Calculations on bismuth gallium aluminum sulfide (BiGaAl$_{2}$S$_{6}$) (space group C2/c) with r2SCAN+rVV10 yield an energy above hull of 82 meV/atom, a cohesive energy of 4.02 eV/atom, a density of 3.57 g/cm³ and a formation energy with spin-orbit coupling of -0.835 eV/atom.
With r2SCAN meta-GGA, we obtain for ruthenium molybdenum sulfide (RuMo$_{2}$S$_{4}$) (space group P-1) an energy of formation of -0.8 eV/atom.
Calculations on C$_{4}$H$_{8}$Br$_{2}$N$_{4}$ (space group P2$_{1}$/c) with r2SCAN+rVV10 yield a distance to the next valence band of 0.00 eV.
Calculations on cobalt iron sulfide (CoFeS$_{2}$) (space group Aem2) with r2SCAN+rVV10 yield a bulk modulus of 35 GPa.
With r2SCAN+U, we obtain for cesium strontium plutonium oxide (Cs$_{2}$Sr$_{2}$PuO$_{6}$) (space group C2/m) an energy of formation of -2.6 eV/atom.
Calculations on cadmium vanadium oxide (CdV$_{2}$O$_{4}$) (space group I4$_{1}$/a) with r2SCAN+U yield a theoretical band gap of 1.4 eV.
Calculations on CuAsF6 (space group Fm-3m) with r2SCAN meta-GGA yield a permittivity at 633 nm (ε1) of 0.47 and a permittivity at 633 nm (ε2) of 4.4.
Calculations on cesium yttrium neptunium sulfide (Cs$_{2}$Y$_{2}$NpS$_{6}$) (space group C2/m) with r2SCAN+rVV10 yield a volume of 31 Å³/atom.
Calculations on CaMgNi3B (space group P6/mmm) with r2SCAN meta-GGA yield a unscreened plasma energy of free electrons of 3.97 eV, a least unscreened plasma energy over polarisations of 3.21 eV, a lowest plasmon of 12.66 eV, a plasmonic quality −ε1/ε2 at 633 nm of 0.23, a sunlight absorbed by an opaque piece of 41 % and a daylight through a 10 nm film of 29 %.
Calculations on cesium niobium molybdenum oxide (CsNbMoO$_{6}$) (space group P3) with r2SCAN meta-GGA yield an electrons per atom (filled shells, Cs 5p) of 6.0, a band centre from the valence band top (filled shells, Cs 5p) of -5.41 eV, an electrons per atom (filled shells, Nb 4d) of 2.5, a band centre from the valence band top (filled shells, Nb 4d) of -3.05 eV, an electrons per atom (filled shells, Mo 4d) of 3.3 and a band centre from the valence band top (filled shells, Mo 4d) of -3.94 eV.
With r2SCAN meta-GGA, we obtain for Sc5Cu2Te (space group I4/mcm) an electrons per atom (filled shells, Te 5p) of 4.6 and a band centre from the Fermi level (filled shells, Te 5p) of -4.73 eV.
Calculations on lanthanum iridium palladium arsenide (La$_{2}$Ir$_{3}$PdAs$_{4}$) (space group P-4m2) with r2SCAN meta-GGA yield a unscreened plasma energy of free electrons of 3.44 eV, a least unscreened plasma energy over polarisations of 2.39 eV, a lowest plasmon of 16.74 eV, a sunlight absorbed by an opaque piece of 49 %, a daylight through a 10 nm film of 39 % and a width of hyperbolic range of 0.00 eV.
With r2SCAN+rVV10, we obtain for strontium manganese gallium phosphide (SrMnGaP) (space group P4/nmm) an electrons per atom (filled shells, P 3p) of 4.5 and a band centre from the Fermi level (filled shells, P 3p) of -3.95 eV.
Calculations on intermetallic Mg$_{4}$Ag$_{3}$Au$_{2}$ (space group C2/m) with r2SCAN meta-GGA yield an electrons per atom (filled shells, Ag 4d) of 9.9, a band centre from the Fermi level (filled shells, Ag 4d) of -5.20 eV, an electrons per atom (filled shells, Au 5d) of 9.8 and a band centre from the Fermi level (filled shells, Au 5d) of -5.01 eV.
Calculations on lanthanum indium aluminum oxide (La$_{2}$InAlO$_{6}$) (space group P2$_{1}$/c) with r2SCAN meta-GGA yield a mean Bader basin volume (La) of 17.6 Å³, a mean Bader basin volume (In) of 10.8 Å³, a mean Bader basin volume (Al) of 3.2 Å³ and a mean Bader basin volume (O) of 12.6 Å³.
Calculations on intermetallic Nb$_{2}$Co$_{2}$Pt (space group P4/mbm) with r2SCAN meta-GGA yield a mean Bader basin volume (Nb) of 12.7 Å³, a mean Bader basin volume (Co) of 12.8 Å³ and a mean Bader basin volume (Pt) of 19.9 Å³.